PBEsol gives Ca6SiGeO2 (space group P4/mmm) a formation energy of -1.59 eV per atom.

r2SCAN gives orthorhombic HfTi<sub>2</sub>Fe<sub>3</sub>Ir<sub>3</sub>Ga<sub>3</sub> (space group #44) a formation energy of -0.57 eV per atom.

PBEsol gives orthorhombic Mn<sub>2</sub>ZrCSi (space group #63) (spin-polarized, FM) a formation energy of -0.60 eV per atom.

MACE-MPA-0 (machine-learned potential) gives trigonal Zr<sub>2</sub>HfSn<sub>2</sub>Se<sub>10</sub> (space group #156) (remark: doubtful: it includes the strain energy of another functional's geometry) a formation energy of -0.94 eV per atom.

PET-OMat-S (machine-learned potential) predicts that rhombohedral Fe<sub>5</sub>Co<sub>2</sub>Ni (space group #160) has a formation energy of 0.01 eV per atom.

HSE06 gives monoclinic Fe<sub>2</sub>S<sub>3</sub>N (space group #12) (ordered C2/m structure with 50% unlike-atom pairs) (remark: doubtful: it includes the strain energy of another functional's geometry) a formation energy of 0.02 eV per atom.

r2SCAN-L gives Nb3Si5C6Ge2 (space group P3m1) (remark: doubtful: it includes the strain energy of another functional's geometry) a formation energy of 0.06 eV per atom.

r2SCAN predicts that monoclinic Ga<sub>5</sub>Sb<sub>3</sub>N<sub>5</sub>As<sub>3</sub> (space group #6) has a formation energy of 0.22 eV per atom.

HSE06 gives NiAgSn6 (space group P3) (remark: doubtful: it includes the strain energy of another functional's geometry) a formation energy of 0.08 eV per atom.

BEEF-vdW predicts that rhombohedral Re<sub>3</sub>PtS<sub>4</sub>Te<sub>4</sub> (space group #160) (remark: doubtful: it includes the strain energy of another functional's geometry) has a formation energy of -0.29 eV per atom.

r2SCAN predicts that tetragonal FeRhPd<sub>2</sub> (space group #123) has a formation energy of -0.10 eV per atom.

r2SCAN+rVV10 gives orthorhombic HgPb<sub>3</sub>S<sub>3</sub>Se (space group #47) (remark: doubtful: it includes the strain energy of another functional's geometry) a formation energy of -0.52 eV per atom.

LDA predicts that Cu2MoCl6 (space group R-3) (remark: doubtful: it includes the strain energy of another functional's geometry) has a formation energy of -0.90 eV per atom.

HSE06 predicts that tetragonal HfMnIr<sub>2</sub>Co<sub>2</sub>Ga<sub>2</sub> (space group #115) (remark: doubtful: it includes the strain energy of another functional's geometry) has a formation energy of -0.65 eV per atom.

WC gives InSbTe2 (space group C2/m) (remark: doubtful: it includes the strain energy of another functional's geometry) a formation energy of -0.06 eV per atom.

HSE06 gives tetragonal Na<sub>2</sub>LaReN<sub>4</sub> (space group #82) a formation energy of -0.58 eV per atom.

HSE06 gives trigonal Ti<sub>3</sub>CoPt<sub>2</sub>Si<sub>3</sub> (space group #156) (remark: doubtful: it includes the strain energy of another functional's geometry) a formation energy of -0.45 eV per atom.

SevenNet-l3i5 (machine-learned potential) gives monoclinic Ca<sub>2</sub>Si<sub>3</sub>O<sub>8</sub> (space group #12) a formation energy of -2.80 eV per atom.

rMS-RPBEl gives tetragonal Ga<sub>3</sub>Al<sub>2</sub>P<sub>2</sub>Sb<sub>3</sub> (space group #119) (remark: doubtful: it includes the strain energy of another functional's geometry) a formation energy of -0.23 eV per atom.

HSE06 gives tetragonal W<sub>2</sub>RuNi (space group #123) a formation energy of 0.05 eV per atom.

PBEsol gives orthorhombic NiPdIn<sub>2</sub> (space group #25) a formation energy of -0.31 eV per atom.

MACE-MPA-0 (machine-learned potential) gives tetragonal RuNi<sub>6</sub>Cu (space group #123) a formation energy of 0.06 eV per atom.

HSE06 gives orthorhombic Nb<sub>2</sub>ZrTaW<sub>4</sub>Si<sub>4</sub> (space group #38) a formation energy of -0.40 eV per atom.

vdW-DF predicts that orthorhombic InGa<sub>4</sub>AlN<sub>6</sub> (space group #25) (remark: doubtful: it includes the strain energy of another functional's geometry) has a formation energy of -0.62 eV per atom.

WC gives SnHg5S3TeSe2 (space group Cm) (remark: doubtful: it includes the strain energy of another functional's geometry) a formation energy of -0.26 eV per atom.

PET-OMAD-S+D3(BJ) (machine-learned potential) gives monoclinic Cu<sub>2</sub>I<sub>4</sub>BrCl (space group #6) a formation energy of -0.47 eV per atom.

PBEsol predicts that tetragonal Fe<sub>4</sub>RhGa<sub>5</sub> (space group #123) has a formation energy of -0.26 eV per atom.

PBEsol gives rhombohedral KTmS<sub>2</sub> (space group #166) a formation energy of -1.73 eV per atom.

WC gives orthorhombic Li<sub>3</sub>SbTe<sub>4</sub> (space group #65) (remark: doubtful: it includes the strain energy of another functional's geometry) a formation energy of -0.53 eV per atom.

AM05 gives tetragonal Zr<sub>2</sub>Ir<sub>2</sub>Zn (space group #127) (remark: doubtful: it includes the strain energy of another functional's geometry) a formation energy of -0.56 eV per atom.

r2SCAN+D3(BJ) gives triclinic C<sub>16</sub>H<sub>4</sub>F<sub>6</sub>N<sub>2</sub>S<sub>2</sub> (space group #2) a formation energy of -0.38 eV per atom.

HSE06 gives orthorhombic ZnAs<sub>2</sub> (space group #33) a formation energy of -0.24 eV per atom. In experiments on ZnAs2 (P21/c), the formation enthalpy is -41.8 kJ/mol (single crystal, 298.15 K).